Simulation summary

Calculations on an O atom (bonded to 3 In and 1 Zn; 2.85 Å from the defect) at an O vacancy (charge 0; the missing O was bonded to 2 In and 2 Zn; nearest metals In at 1.5 Å, Zn at 2.3 Å, In at 2.3 Å, Zn at 3.3 Å and Ga at 3.4 Å) in amorphous InGaZnO4 of low density (5.24 g/cm³) with HSE06 on r2SCAN geometries (remark: such values missed their lab check; a learned potential made the glass) yield a ¹⁷O C_Q of 2.93 MHz.